DFT results

Formula & System & Functional & Remark & Result \\
\hline
AlCl adsorbed on Al-terminated θ-CuAl2(001) precovered with 15.7 Al per nm² & 1.46 nm² cell & rev-vdW-DF2 & the surface itself rearranges; an adsorbed state may be short-lived & Bader net charge Q_ads 0.11 e; ΔWF on adsorption 0.42 eV; ω_max of the adsorbate (harmonic) 511 cm⁻¹ \\
adsorbed CHCHCHCHC on silicon-terminated MoSi₂(101̄1) (hexagonal polymorph) & - & rev-vdW-DF2 & - & Bader net charge Q_ads -2.74 e; ΔΦ_ads at an area of 1.07 nm² per adsorbate -0.57 eV; ω_max of the adsorbate (harmonic) 3071 cm⁻¹ \\
H₂Se adsorbed on the clean Si-Co-Si-terminated CoSi₂(111) surface & intact molecule, surface coverage 0.91 nm^-2 & r²SCAN+rVV10 & at best metastable, as a reacted form is lower in r2SCAN+rVV10 & sum of the net atomic Bader charges over the adsorbate 0.15 e; adsorbate-induced work-function shift, Δφ -0.65 eV \\
Co/Si-terminated CoSi(100) with adsorbed HCO & - & rev-vdW-DF2 & some starts fell apart, so it may be short-lived & Bader net charge Q_ads -0.75 e; ΔΦ_ads at an area of 1.17 nm² per adsorbate -0.04 eV; ω_max of the adsorbate (harmonic) 2896 cm⁻¹ \\
AlMe2(OiPr) adsorbed on hydroxylated anatase TiO2(001), with 4.7 terminal OH per nm² & intact molecule, surface coverage 0.78 nm^-2 & r²SCAN+rVV10 & the real surface's reconstruction is left out & sum of the net atomic Bader charges over the adsorbate 0.20 e; change in vacuum level on adsorption -0.48 eV \\
Al/Co-terminated CoAl(110) with adsorbed CH₃CH(CH₂)NC(CH₃)NCH(CH₃)CH₃ & - & rev-vdW-DF2 & - & Bader net charge Q_ads -1.82 e; ΔΦ_ads at an area of 1.6 nm² per adsorbate -0.87 eV; ω_max of the adsorbate (harmonic) 3029 cm⁻¹ \\
ZrCl₄ adsorbed on a-Si₂N₂O (1.7 NH₂ nm⁻², 3.4 OH nm⁻², 3.4 NH nm⁻²) & intact molecule, surface coverage 0.85 nm^-2 & r²SCAN+rVV10 & one small patch, and a learned potential made the glass; the surface is metastable, as it has a lower form & sum of the net atomic Bader charges over the adsorbate -0.12 e; change in vacuum level on adsorption 1.15 eV \\
acetylacetone (enol) adsorbed on TiN(111), with a full layer of NH in the places of the next N & intact molecule, surface coverage 1.08 nm^-2 & r²SCAN+rVV10 & an idealized termination & sum of the net atomic Bader charges over the adsorbate -0.03 e; adsorbate-induced work-function shift, Δφ 0.06 eV \\
ZnEt2 adsorbed on bare monoclinic HfO2(-111) & intact molecule, surface coverage 0.76 nm^-2 & r²SCAN+rVV10 & - & sum of the net atomic Bader charges over the adsorbate 0.00 e; change in vacuum level on adsorption -0.29 eV \\
Ni/Si-terminated NiSi(111) with adsorbed CH₃NCH₂CHN(CH₂)CH₃ & - & rev-vdW-DF2 & - & Bader net charge Q_ads -1.88 e; ΔΦ_ads at an area of 1.16 nm² per adsorbate -1.08 eV; ω_max of the adsorbate (harmonic) 3049 cm⁻¹ \\
Si₂ adsorbed on the Mo (110) facet & - & rev-vdW-DF2 & - & Bader net charge Q_ads -0.53 e; ΔΦ_ads at an area of 1.12 nm² per adsorbate 0.07 eV; ω_max of the adsorbate (harmonic) 318 cm⁻¹ \\
surface-bound Pt(CH₂CHCH) on PtSi (011) in the b < a < c axis setting, Si-terminated & - & rev-vdW-DF2 & - & Bader net charge Q_ads -1.56 e; ΔΦ_ads at an area of 1.58 nm² per adsorbate -0.37 eV; ω_max of the adsorbate (harmonic) 3021 cm⁻¹ \\